According to LC-ωPBE-D3(BJ)/SMD//B3LYP-D4, Si(CH3)3–OSiH3 + HF2⁻(aq) (Si–O cleavage, low-k SiCOH cluster model) (associative pathway, 3 additional explicit waters, etchant concentration 1 mol/L) (remark: this method missed its lab check; in ωB97M-V/SMD it lies below a neighboring minimum, so is no barrier from that side) has a ΔG(separated reactants → TS2) for Si–O bond cleavage with transfer of hydrogen at 25 °C of 80.9 kJ mol⁻¹.
According to ωB97M-V/C-PCM//B3LYP-D4, aqueous Si–N bond cleavage by H2O, assisted by H3PO4, in the hydrogen-rich nitride or polysilazane cluster model SiH3-NHSiH3 (associative pathway, 3 additional explicit waters, etchant concentration 1 mol/L) (remark: this method missed its lab check; in ωB97M-V/SMD it lies below a neighboring minimum, so is no barrier from that side) has a ΔG(separated reactants → TS2) for Si–N bond cleavage with transfer of hydrogen at 25 °C of 25.2 kJ mol⁻¹.
At the ωB97M-V/SMD//B3LYP-D4 level, the aqueous cleavage of the Si-Si bond of Si(BH3⁻)(SiH3)(OH)-SiH3 (a cluster model of silicon with boron) by HF (extra explicit H2O: 3, etchant: 1 mol/L, pathway: direct, no adduct) (remark: this method missed its lab check; in ωB97M-V/SMD it lies below a neighboring minimum, so is no barrier from that side) shows a ΔG(separated reactants → TS2) at 25 °C with 2 H transfers in TS2 of 59.3 kJ mol⁻¹.
At the r²SCAN-D4/SMD//B3LYP-D4 level, the Si-H cleavage reaction between F⁻(aq) and the Si(GeH3)2(OH)-H cluster model of SiGe (associative pathway, 3 additional explicit waters, etchant concentration 1 mol/L) (remark: this method missed its lab check; no saddle was found, so a constrained structure stands in for it) shows a Gibbs free energy of TS2 (Si–H bond cleavage) relative to the separated reactants at 25 °C of 78.5 kJ mol⁻¹.
According to ωB97M-V/C-PCM//B3LYP-D4, aqueous Si-N bond scission in Si(NH2)3-N(SiH3)2 (a cluster representing silicon nitride) by HF in the presence of H3O⁺ (associative mechanism, 3 additional explicit waters, preformed etchant complex at 1 mol/L) (remark: this method missed its lab check; in ωB97M-V/SMD it lies below a neighboring minimum, so is no barrier from that side) has a ΔG(separated reactants → TS2) at 25 °C with 2 H transfers in TS2 of -42.7 kJ mol⁻¹ and a G(TS3, H transfer) − G(isolated reactants) at 25 °C of -89.4 kJ mol⁻¹.
At the ωB97M-V/SMD//B3LYP-D4 level, aqueous Si-N bond scission in Si(NH2)3-N(SiH3)2 (a cluster representing silicon nitride) by H3PO4 in the presence of H3O⁺ (associative mechanism, 3 additional explicit waters, preformed etchant complex at 1 mol/L) (remark: this method missed its lab check; in ωB97M-V/SMD it lies below a neighboring minimum, so is no barrier from that side) shows a Gibbs free energy change from the isolated reactants to the second transition state (hydrogen transfer) at 25 °C of -82.3 kJ mol⁻¹ and a ΔG(TS4) vs. separated reactants (H transfer, 25 °C) of -123.2 kJ mol⁻¹.
According to r²SCAN-D4/SMD//B3LYP-D4, rupture of the Si–Ge bond of SiH2(GeH3)-GeH3 (a molecular model of SiGe) on water attack assisted by 1,2-diaminoethane in aqueous medium (associative pathway, 3 additional explicit waters, etchant concentration 1 mol/L) (remark: this method missed its lab check; no saddle was found, so a constrained structure stands in for it) has a Gibbs free energy of TS2 (Si–Ge bond cleavage) relative to the separated reactants at 25 °C of 63.5 kJ mol⁻¹.
At the ωB97M-V/SMD//B3LYP-D4 level, the aqueous cleavage of the Si-Si bond of Si(SiH3)(CH3)(OH)-SiH3 (a cluster model of silicon with carbon) by water (model with 3 extra explicit waters, reacting directly in pure water without forming an adduct) (remark: this method missed its lab check; in ωB97M-V/SMD it lies below a neighboring minimum, so is no barrier from that side) shows a ΔG(separated reactants → TS2) at 25 °C with 2 H transfers in TS2 of 77.9 kJ mol⁻¹.
At the LC-ωPBE-D3(BJ)/SMD//B3LYP-D4 level, the aqueous cleavage of the Si-O bond of Si(CH2SiH3)(OH)2-OSiH3 (a cluster model of a low-k film or a silane's monolayer) by HF (associative pathway, 3 additional explicit waters, etchant concentration 1 mol/L) (remark: this method missed its lab check; in ωB97M-V/SMD it lies below a neighboring minimum, so is no barrier from that side) shows a Gibbs free energy change from the isolated reactants to the second transition state (hydrogen transfer) at 25 °C of 51.8 kJ mol⁻¹ and a Gibbs free energy of TS3 (Si-O bond cleavage) relative to the separated reactants at 25 °C of 48.3 kJ mol⁻¹.
At the PBE0-D3(BJ)/SMD//B3LYP-D4 level, the aqueous cleavage of the Si-Br bond of SiH3-Br by HF2⁻ (3 further explicit waters, etchant at 1 mol/L, associative path) (remark: this method missed its lab check; no saddle was found, so a constrained structure stands in for it) shows a Gibbs free energy of TS2 (Si–Br bond cleavage) relative to the separated reactants at 25 °C of -5.9 kJ mol⁻¹.
At the ωB97M-V/C-PCM//B3LYP-D4 level, the Si(OH)3-SnH3 + HO2⁻ reaction in aqueous solution (Si–Sn bond oxidation, SiGeSn cluster model) (3 more waters included explicitly, 1 mol dm⁻³ etchant, oxidation proceeds stepwise) (remark: this method missed its lab check; in ωB97M-V/SMD it lies below a neighboring minimum, so is no barrier from that side) shows a free energy of the second transition state (formation of the Sn-O bond, cleavage of the Si-Sn and O-O bonds and hydrogen transfer) with respect to the isolated reactants at 25 °C of -17.5 kJ mol⁻¹.
At the LC-ωPBE-D3(BJ)/SMD//B3LYP-D4 level, the aqueous cleavage of the Si-N bond of Si(NH2)2F-NHSiH3 (a cluster model of silicon nitride) by HF2⁻ (1 further explicit water, etchant at 1 mol/L, associative path) (remark: this method missed its lab check; in ωB97M-V/SMD it lies below a neighboring minimum, so is no barrier from that side; with so few waters the separated reactants lie too high, so the etchant seems too reactive) shows a ΔG(separated reactants → TS2) at 25 °C with 2 H transfers in TS2 of 17.6 kJ mol⁻¹, a ΔG(TS4) vs. separated reactants (H transfer, 25 °C) of 26.6 kJ mol⁻¹ and a free energy of the sixth transition state (Si-N bond breaking) relative to the isolated reactants at 25 °C of 40.2 kJ mol⁻¹.
At the PBE0-D3(BJ)/SMD//B3LYP-D4 level, the aqueous cleavage of the Si-O bond of SiF3-OSiH3 (a cluster model of SiO2) by water (helped by H2SO4) (3 further explicit waters, etchant at 1 mol/L, its parts already together, associative path) (remark: this method missed its lab check; in ωB97M-V/SMD it lies below a neighboring minimum, so is no barrier from that side) shows a Gibbs free energy change from the isolated reactants to the second transition state (hydrogen transfer) at 25 °C of 33.8 kJ mol⁻¹.
At the ωB97M-V/C-PCM//B3LYP-D4 level, the aqueous cleavage of the Si-N bond of Si(NHSiH3)(OSiH3)(OH)-NHSiH3 (a cluster model of silicon oxynitride) by acid hydrolysis with H3O⁺ (3 further explicit waters, etchant at 1 mol/L, associative path) (remark: this method missed its lab check; in ωB97M-V/SMD it lies below a neighboring minimum, so is no barrier from that side) shows a Gibbs free energy change from the isolated reactants to the second transition state (hydrogen transfer) at 25 °C of 41.6 kJ mol⁻¹ and a G(TS3, H transfer) − G(isolated reactants) at 25 °C of 48.5 kJ mol⁻¹.
According to ωB97M-V/C-PCM//B3LYP-D4, Ge–O bond cleavage in Ge(OH)3-OH by F⁻ in aqueous solution (associative pathway, 3 additional explicit waters, etchant concentration 1 mol/L) (remark: this method missed its lab check; in ωB97M-V/SMD it lies below a neighboring minimum, so is no barrier from that side) has a ΔG(separated reactants → TS2) at 25 °C with 2 H transfers in TS2 of 50.8 kJ mol⁻¹.
At the PBE0-D3(BJ)/SMD//B3LYP-D4 level, Ga–P bond scission in Ga(OH)2(H2O)-PH2, a molecular model of GaP, via acidic hydrolysis with H3O⁺ in water (with 2 extra water molecules treated explicitly, 1 mol L⁻¹ etchant, via hydrolysis) (remark: this method missed its lab check; in ωB97M-V/SMD it lies below a neighboring minimum, so is no barrier from that side; the vibrations don't confirm a saddle; includes the metal's uptake of water; the metal may hold too few waters) shows a Gibbs free energy of TS2 (Ga–P bond cleavage) relative to the separated reactants at 25 °C of -5.3 kJ mol⁻¹.
At the ωB97M-V/SMD//B3LYP-D4 level, HF-mediated Si–N bond cleavage in the Si(NH2)2(OH)-NHSiH3 cluster model of SiN_x in water (associative pathway, 3 additional explicit waters, etchant concentration 1 mol/L) (remark: this method missed its lab check; in ωB97M-V/SMD it lies below a neighboring minimum, so is no barrier from that side) shows a Gibbs free energy change from the isolated reactants to the second transition state (hydrogen transfer) at 25 °C of -7.2 kJ mol⁻¹, a Gibbs energy of the hydrogen-transfer transition state TS5 referenced to infinitely separated reactants at 25 °C of -22.2 kJ mol⁻¹ and a Gibbs energy of the seventh transition state relative to the separated reactants (Si-N breaks, 25 °C) of -15.6 kJ/mol.
At the ωB97M-V/C-PCM//B3LYP-D4 level, the Ge(GeH3)2(OH)-SiH3 + HO2⁻ reaction in aqueous solution (Ge–Si bond oxidation, SiGe cluster model) (3 more waters included explicitly, 1 mol dm⁻³ etchant, oxidation proceeds stepwise) (remark: this method missed its lab check; no saddle was found, so a constrained structure stands in for it) shows a Gibbs free energy of TS2 (Ge–Si bond cleavage) relative to the separated reactants at 25 °C of -6.4 kJ mol⁻¹.
At the ωB97M-V/C-PCM//B3LYP-D4 level, the aqueous cleavage of the Si-N bond of Si(NHSiH3)(NH2)2-NH2 (a cluster model of silicon nitride) by HF with H3O⁺ (3 further explicit waters, etchant at 1 mol/L, its parts already together, associative path) (remark: this method missed its lab check; in ωB97M-V/SMD it lies below a neighboring minimum, so is no barrier from that side) shows a ΔG(separated reactants → TS2) at 25 °C with 2 H transfers in TS2 of -59.3 kJ mol⁻¹.
According to PBE0-D3(BJ)/SMD//B3LYP-D4, the aqueous scission of the silicon–nitrogen bond in Si(NH2)3-NHBH2 (a molecular model for SiBN) by HF in the presence of H3O⁺ (associative mechanism, 3 additional explicit waters, preformed etchant complex at 1 mol/L) (remark: this method missed its lab check; in ωB97M-V/SMD it lies below a neighboring minimum, so is no barrier from that side) has a Gibbs free energy change from the isolated reactants to the second transition state (hydrogen transfer) at 25 °C of -51.9 kJ mol⁻¹.
At the PBE0-D3(BJ)/SMD//B3LYP-D4 level, H3PO4-promoted hydrolytic cleavage of the Si–O bond of Si(NHSiH3)2(OH)-OSiH3 (a cluster representing silicon oxynitride) in water (associative pathway, 3 additional explicit waters, etchant concentration 1 mol/L) (remark: this method missed its lab check; in ωB97M-V/SMD it lies below a neighboring minimum, so is no barrier from that side) shows a Gibbs free energy change from the isolated reactants to the second transition state (hydrogen transfer) at 25 °C of 30.7 kJ mol⁻¹ and a G(TS3, H transfer) − G(isolated reactants) at 25 °C of 49.7 kJ mol⁻¹.
According to DLPNO-CCSD(T)/CBS//B3LYP-D4 plus ωB97M-V/SMD solvation, Si–Cl bond cleavage in SiH3-Cl by F⁻ in aqueous solution (associative pathway, 3 additional explicit waters, etchant concentration 1 mol/L) (remark: this method missed its lab check; no saddle was found, so a constrained structure stands in for it) has a Gibbs free energy of TS2 (Si–Cl bond cleavage) relative to the separated reactants at 25 °C of -15.2 kJ mol⁻¹.
At the r²SCAN-D4/SMD//B3LYP-D4 level, the aqueous cleavage of the P-O bond of PO(OH)2-OPO(OH)2 (a cluster model of phosphosilicate glass) by HF with H3O⁺ (associative mechanism, 3 additional explicit waters, preformed etchant complex at 1 mol/L) (remark: this method missed its lab check; in ωB97M-V/SMD it lies below a neighboring minimum, so is no barrier from that side) shows a Gibbs free energy change from the isolated reactants to the second transition state (hydrogen transfer) at 25 °C of 32.6 kJ mol⁻¹.
At the ωB97M-V/C-PCM//B3LYP-D4 level, the aqueous cleavage of the Si-Cl bond of SiCl(OH)2-Cl by water (3 further explicit waters, in pure water, associative path) (remark: this method missed its lab check; a structure keeps a stray imaginary mode) shows a ΔG(separated reactants → TS2) for Si–Cl bond cleavage with transfer of hydrogen at 25 °C of 19.2 kJ mol⁻¹.
According to r²SCAN-D4/SMD//B3LYP-D4, the H3O⁺-promoted hydrolysis of the Si–N bond of the Si3N4 model cluster Si(NH2)2F-NHSiH3 in water (associative pathway, 4 additional explicit waters, etchant concentration 1 mol/L) (remark: this method missed its lab check; in ωB97M-V/SMD it lies below a neighboring minimum, so is no barrier from that side) has a Gibbs free energy change from the isolated reactants to the second transition state (hydrogen transfer) at 25 °C of -31.7 kJ mol⁻¹.
According to PBE0-D3(BJ)/SMD//B3LYP-D4, the nucleophilic cleavage by F⁻ of the Si–N bond in the Si(NHSiH3)(OH)2-NHSiH3 cluster model of Si3N4 in aqueous media (associative pathway, 3 additional explicit waters, etchant concentration 1 mol/L) (remark: this method missed its lab check; in ωB97M-V/SMD it lies below a neighboring minimum, so is no barrier from that side) has a Gibbs free energy change from the isolated reactants to the second transition state (hydrogen transfer) at 25 °C of 56.2 kJ mol⁻¹.
At the ωB97M-V/C-PCM//B3LYP-D4 level, neutral Si–N hydrolysis of Si(NH2)2F-NHSiH3 (Si3N4 cluster model) in water (pure water, 6 explicit water molecules added, via the associative pathway) (remark: this method missed its lab check; in ωB97M-V/SMD it lies below a neighboring minimum, so is no barrier from that side) shows a Gibbs free energy change from the isolated reactants to the second transition state (hydrogen transfer) at 25 °C of 61.6 kJ mol⁻¹, a ΔG(separated reactants → TS3) at 25 °C with 2 H transfers in TS3 of 59.5 kJ mol⁻¹ and a Gibbs energy of the hydrogen-transfer transition state TS5 referenced to infinitely separated reactants at 25 °C of 18.7 kJ mol⁻¹.
At the ωB97M-V/C-PCM//B3LYP-D4 level, the reaction of H2SO4 with Ti(OH)3–OTi(OH)3 (model compound for TiO2) that cleaves the Ti–O linkage in aqueous solution (1 M pre-complexed etchant, +3 explicit H2O, new metal-ligand bond forms first) (remark: this method missed its lab check; in ωB97M-V/SMD it lies below a neighboring minimum, so is no barrier from that side; includes the metal's uptake of water; the metal may hold too few waters; forms with a further bridge, which can be much lower, were left out) shows a Gibbs free energy of TS2 (Ti–O bond cleavage) relative to the separated reactants at 25 °C of -20.8 kJ mol⁻¹.
According to r²SCAN-D4/SMD//B3LYP-D4, acidic hydrolysis of [B(OH)F2-F]⁻ at the B-F bond by H3O⁺(aq) (3 more waters included explicitly, 1 mol dm⁻³ etchant, proceeds dissociatively) (remark: this method missed its lab check; no saddle was found, so a constrained structure stands in for it) has a Gibbs energy of the B–O bond-forming transition state (TS2) at 25 °C measured from the reactants at infinite separation of 65.7 kJ mol⁻¹.
According to ωB97M-V/SMD//B3LYP-D4, neutral Si–N hydrolysis of Si(NHSiH3)F2-NHSiH3 (Si3N4 cluster model) in water (pure water, 3 explicit water molecules added, via the associative pathway) (remark: this method missed its lab check; in ωB97M-V/SMD it lies below a neighboring minimum, so is no barrier from that side) has a Gibbs free energy change from the isolated reactants to the second transition state (hydrogen transfer) at 25 °C of 31.8 kJ mol⁻¹ and a G(TS3, H transfer) − G(isolated reactants) at 25 °C of 31.4 kJ mol⁻¹.
At the PBE0-D3(BJ)/SMD//B3LYP-D4 level, H3PO4 attack in water that cleaves the Si–O bond of Si(OH)3-OAs(OH)2 (a molecular model of arsenic-doped oxide) (associative pathway, 3 additional explicit waters, etchant concentration 1 mol/L) (remark: this method missed its lab check; in ωB97M-V/SMD it lies below a neighboring minimum, so is no barrier from that side) shows a Gibbs free energy change from the isolated reactants to the second transition state (hydrogen transfer) at 25 °C of 50.7 kJ mol⁻¹.
According to LC-ωPBE-D3(BJ)/SMD//B3LYP-D4, the aqueous scission of the germanium–silicon bond in Ge(SiH3)(OH)2-SiH3 (a molecular model for SiGe) by HF in the presence of H3O⁺ (associative mechanism, 3 additional explicit waters, preformed etchant complex at 1 mol/L) (remark: this method missed its lab check; in ωB97M-V/SMD it lies below a neighboring minimum, so is no barrier from that side) has a ΔG(separated reactants → TS2) for Ge–Si bond cleavage with transfer of hydrogen at 25 °C of 174.0 kJ mol⁻¹ and a ΔG(separated reactants → TS3) at 25 °C with 2 H transfers in TS3 of 166.9 kJ mol⁻¹.